formula; space group; case; functional; remark; substitution energy [eV]
Zr2VMnGe2; P-4m2; Fe substituting for Mn, 1 in 4; DFT (PBEsol); doubtful; 0.09
Ru7B3; No. 186; substitutional platinum on the ruthenium site (site 1 of 3), 1 of 28 replaced; hybrid DFT (HSE06); -; 0.23
BaV3O8; No. 11; substitutional ruthenium on the vanadium site (site 2 of 3), 1 of 12 replaced; DFT (r2SCAN); -; 6.62
PtAlO4; No. 109; substitutional fluorine on the oxygen site (next to 2 Al and 1 Pt), 1 of 16 replaced; SevenNet-0 (machine-learned potential); -; -1.92
AgIBr2; No. 12; substitutional zinc on the silver site, 1 of 8 replaced; r2SCAN+SOC; doubtful: it includes the strain energy of another functional's geometry; -0.47
Ti3TaIn2; No. 123; substitutional vanadium on the tantalum site, 1 of 4 replaced; hybrid DFT (HSE06); -; -0.04
Mn2CoAl; No. 216; substitutional hafnium on the manganese site (next to 4 Co and 4 Mn), 1 of 16 replaced; PET-OMat-S (machine-learned potential); -; -0.16
La3TiAlS7; No. 173; substitutional chlorine on the sulfur site (site 3 of 3), 1 of 14 replaced; DFT (PBEsol); -; 0.08
PdAl; P213; As substituting for Pd, 1 in 16; DFT (r2SCAN); doubtful; 2.78
ordered HfSSe0.25Te0.75; No. 1; substitutional phosphorus on the tellurium site (site 3 of 3), 1 of 6 replaced; r2SCAN-L; doubtful: it includes the strain energy of another functional's geometry; 0.88
Ca6Pd2Ge; P31m; Pt substituting for Pd, 1 in 6; DFT (r2SCAN); -; -0.79
NbVGe2Sb2; P4mm; Ti substituting for Nb, 1 in 4; DFT (r2SCAN); -; -0.29
YRh4Ge2; P42/mnm; Pt substituting for Rh, 1 in 16; hybrid DFT (HSE06); doubtful: it includes the strain energy of another functional's geometry; -0.19
CrTi2MoN4; P3m1; Fe substituting for Cr, 1 in 4; DFT (r2SCAN); doubtful: it includes the strain energy of another functional's geometry; 0.39
HfNi2Si2; I4/mmm; Bi substituting for Hf, 1 in 5; vdW-DF2; -; 3.99
tetragonal PdS; -; substitutional molybdenum on the palladium site (site 3 of 3), 1 of 16 replaced; DFT (PBEsol); doubtful: this method may have relaxed the cell to another structure than the given one; 1.56
Ga2AlAsSb2; Pm; Mg substituting for Ga (site 1 of 4), 1 in 8; BEEF-vdW; doubtful: it includes the strain energy of another functional's geometry; 0.51
TiCr2; Fd-3m; Sn substituting for Ti, 1 in 8; hybrid DFT (HSE06); -; 0.42
NiAs-type AlP; -; substitutional boron on the aluminum site, 1 of 18 replaced; hybrid DFT (HSE06); doubtful: it includes the strain energy of another functional's geometry; 2.36
Ca3Cu2Zn2P4; No. 164; substitutional silicon on the phosphorus site (3-fold site), 1 of 12 replaced; r2SCAN+D3(BJ)-ATM; -; 1.70
Y2Cu4GaAl3; P-4m2; Si substituting for Ga, 1 in 4; hybrid DFT (HSE06); -; -0.09
CsRbAuP; Amm2; Ge substituting for P (6-fold site), 1 in 8; PET-OMat-S+D3(BJ) (machine-learned potential); -; 1.21
Pb2ZrTiO6; R3m; Sb substituting for Pb (site 2 of 2), 1 in 8; DFT (r2SCAN); -; 2.12
ZrSn3S6Te2; No. 8; substitutional phosphorus on the sulfur site (site 2 of 4), 1 of 12 replaced; PET-OMat-S (machine-learned potential); -; 1.31
Cd2SSe; P-1; Br substituting for S (site 1 of 2), 1 in 9; hybrid DFT (HSE06); doubtful: it includes the strain energy of another functional's geometry; -0.23
Ga6PAs2Sb3; No. 1; substitutional tin on the antimony site (site 3 of 3), 1 of 6 replaced; TPSS; doubtful: it includes the strain energy of another functional's geometry; 0.56
pyrite-type GeN2; No. 205; substitutional fluorine on the nitrogen site, 1 of 16 replaced; DFT-LDA; doubtful: it includes the strain energy of another functional's geometry; -0.45
PtNi2Al3; No. 123; substitutional cadmium on the aluminum site (14-fold site), 1 of 12 replaced; OFR2; doubtful: it includes the strain energy of another functional's geometry; 1.57
Zr5Ge4; No. 193; substitutional hafnium on the zirconium site (7-fold site), 1 of 20 replaced; hybrid DFT (HSE06); doubtful: it includes the strain energy of another functional's geometry; 0.30
Pb5Sn2Se7; No. 12; substitutional iodine on the selenium site (site 4 of 4), 1 of 14 replaced; DFT (r2SCAN); doubtful; 0.62
natisite-type Na2TiGeO5; -; substitutional antimony on the germanium site, 1 of 4 replaced; BEEF-vdW; doubtful: it includes the strain energy of another functional's geometry; 2.59
rock-salt InAs; -; substitutional rhenium on the indium site, 1 of 16 replaced; DFT (PBEsol); doubtful; 0.99